Calculations on a neutral sulfur vacancy (V_S) in As2S7Sr10 (space group No. 14) (sulfur chemical potential at its upper limit) with r²SCAN yield an E_form of 5.18 eV.
With r²SCAN, we obtain for a neutral Tl vacancy in TlLaW2O8 (space group I-4) (Tl-rich) an E_form of 2.23 eV.
With r²SCAN, we obtain for a neutral oxygen vacancy (V_O) in Ba8Bi5Mg3O24 (space group No. 221) (oxygen chemical potential at its upper limit) an E_form of -0.09 eV.
Calculations on a neutral nitrogen vacancy (V_N) in CaHfN2 (space group No. 227) (nitrogen chemical potential at its upper limit) with r²SCAN yield an E_form of 2.96 eV.
Calculations on a neutral tellurium vacancy (V_Te) in Ag2GeHgS3Te (space group No. 8) (tellurium chemical potential at its upper limit) with r2SCAN+rVV10 yield an E_form of 1.44 eV.
Calculations on a neutral oxygen vacancy (V_O) in Al8CdCu6O24Th (space group No. 200) (oxygen chemical potential at its upper limit) with r²SCAN yield an E_form of 2.58 eV.
With r²SCAN, we obtain for a neutral copper vacancy (V_Cu) in Au2CuTi3 (space group No. 11) (copper chemical potential at its upper limit) an E_form of 1.60 eV.
With r²SCAN, we obtain for a neutral nitrogen vacancy (V_N) in Ca2La3N4 (space group No. 12) (nitrogen chemical potential at its upper limit) an E_form of 2.51 eV.
Calculations on a neutral tellurium vacancy (V_Te) in LuTe3Y (space group No. 160) (tellurium chemical potential at its upper limit) with HSE06+D3 yield an E_form of 3.86 eV.
With r²SCAN, we obtain for a neutral oxygen vacancy (V_O) in Ba4InNb2O12Zn (space group No. 123) (oxygen chemical potential at its upper limit) an E_form of -0.63 eV.
Calculations on a neutral palladium vacancy (V_Pd) in Pb3Pd5 (space group No. 59) (palladium chemical potential at its upper limit) with r²SCAN yield an E_form of 0.26 eV.
Calculations on a neutral gallium vacancy (V_Ga) in CdGaGeInN4 (space group No. 82) (gallium chemical potential at its upper limit) with r²SCAN yield an E_form of 7.36 eV.
Calculations on a neutral lanthanum vacancy (V_La) in Ge3IrLa2 (space group No. 69) (lanthanum chemical potential at its upper limit) with r2SCAN+rVV10 yield an E_form of 4.89 eV.
Calculations on a neutral arsenic vacancy (Vac_As) in As2O5V (space group No. 15) (arsenic chemical potential at its upper limit) with r2SCAN+U yield an E_form of 2.55 eV.
Calculations on a neutral Pt vacancy in Pt8Ga (space group I4/mmm) (Pt-rich) with r²SCAN yield an E_form of 0.45 eV.
Calculations on a neutral tellurium vacancy (V_Te) in BiScTe3 (space group No. 160) (tellurium chemical potential at its upper limit) with r2SCAN+rVV10 yield an E_form of 1.84 eV.
Calculations on a neutral aluminum vacancy (V_Al) in AlN2Tc (space group No. 115) (aluminum chemical potential at its upper limit) with r²SCAN yield an E_form of 4.40 eV.
With r2SCAN+rVV10, we obtain for a neutral tellurium vacancy (V_Te) in AcCsTe2 (space group No. 194) (tellurium chemical potential at its upper limit) an E_form of 4.61 eV.
Calculations on a neutral sulfur vacancy (V_S) in AlCdSSb (space group No. 160) (sulfur chemical potential at its upper limit) with r2SCAN+rVV10 yield an E_form of 3.49 eV.
Calculations on a neutral vanadium vacancy (Vac_V) in Mg2S3V (space group No. 164) (vanadium chemical potential at its upper limit) with r2SCAN+rVV10 yield an E_form of 1.24 eV.
With r²SCAN, we obtain for a neutral oxygen vacancy (V_O) in Ni2O12Th7 (space group No. 164) (oxygen chemical potential at its upper limit) an E_form of 6.33 eV.
With r²SCAN, we obtain for a neutral yttrium vacancy (V_Y) in AgAs2Si3Y4 (space group No. 166) (yttrium chemical potential at its upper limit) an E_form of 4.07 eV.
With r²SCAN, we obtain for a neutral sodium vacancy (V_Na) in Ag2Li4Mg2Na3SrTe8 (space group No. 6) (sodium chemical potential at its upper limit) an E_form of 2.00 eV.
With r²SCAN, we obtain for a neutral sulfur vacancy (V_S) in Hf2NaS6Sc (space group No. 162) (sulfur chemical potential at its upper limit) an E_form of 4.47 eV.
Calculations on a neutral O vacancy in Pr2MgNiO6 (space group P21/c) (O-rich) with r²SCAN yield an E_form of 3.24 eV.
Calculations on a neutral oxygen vacancy (V_O) in BaMn2O12Sr3Ti2 (space group No. 115) (oxygen chemical potential at its upper limit) with r²SCAN yield an E_form of 3.46 eV.
Calculations on a neutral oxygen vacancy (V_O) in Cu5O12Ta4 (space group No. 12) (oxygen chemical potential at its upper limit) with r²SCAN yield an E_form of 3.77 eV.
With r²SCAN, we obtain for a neutral nitrogen vacancy (V_N) in AsMg3N (space group No. 74) (nitrogen chemical potential at its upper limit) an E_form of 4.34 eV.
Calculations on a neutral zinc vacancy (V_Zn) in Hf6PdZn (space group No. 200) (zinc chemical potential at its upper limit) with r2SCAN+rVV10 yield an E_form of 3.39 eV.
Calculations on a neutral titanium vacancy (V_Ti) in Ge7Ru13Ti8 (space group No. 160) (titanium chemical potential at its upper limit) with r²SCAN yield an E_form of -0.21 eV.
Calculations on a neutral selenium vacancy (V_Se) in Cd2P2SeSr2 (space group No. 166) (selenium chemical potential at its upper limit) with r²SCAN yield an E_form of 5.07 eV.
With r2SCAN+rVV10, we obtain for a neutral tellurium vacancy (V_Te) in Mg2Sb2Sr6Te5 (space group No. 164) (tellurium chemical potential at its upper limit) an E_form of 4.69 eV.